Simulation summary

Compound	Symmetry	Theory	Remark	Result
ScCrC2	P63/mmc	r²SCAN	-	largest atom-resolved magnetic moment 1.20 μ_B; spontaneous magnetization 0.00 T; magnitude of the spin polarisation P at the Fermi energy 0.0 %; energy gain of the FM state over the most stable alternative spin configuration -70 meV per magnetic atom
CsOsWO6	Imma	r²SCAN	-	largest atom-resolved magnetic moment 1.13 μ_B; spontaneous magnetization 0.00 T; energy gain of the FM state over the most stable alternative spin configuration -119 meV per magnetic atom
CsNaMn2P2	P4mm	r2SCAN+rVV10	-	largest atom-resolved magnetic moment 3.77 μ_B; spontaneous magnetization 0.00 T; energy gain of the FM state over the most stable alternative spin configuration -496 meV per magnetic atom
AgO	R-3	r²SCAN	-	largest atom-resolved magnetic moment 0.10 μ_B; spontaneous magnetization 0.02 T; magnitude of the spin polarisation P at the Fermi energy 15 %; energy gain of the FM state over the most stable alternative spin configuration 0.0 meV per magnetic atom
Mn3SbTe2	Cmcm	r²SCAN	-	largest atom-resolved magnetic moment 4.22 μ_B; spontaneous magnetization 0.00 T; magnitude of the spin polarisation P at the Fermi energy 0.0 %; energy gain of the FM state over the most stable alternative spin configuration -56 meV per magnetic atom
TlCr(SO4)2	P-3	r²SCAN	the magnetic order is undecided	largest atom-resolved magnetic moment 2.43 μ_B; spontaneous magnetization 0.21 T; energy gain of the FM state over the most stable alternative spin configuration 0.0 meV per magnetic atom
B2 HfCo	-	r²SCAN	-	largest atom-resolved magnetic moment 1.44 μ_B; spontaneous magnetization 0.35 T; magnitude of the spin polarisation P at the Fermi energy 63 %; energy gain of the FM state over the most stable alternative spin configuration 104.7 meV per magnetic atom
RaVHO2	P4/mmm	r2SCAN+U+rVV10	-	largest atom-resolved magnetic moment 1.48 μ_B; spontaneous magnetization 0.00 T; energy gain of the FM state over the most stable alternative spin configuration -124 meV per magnetic atom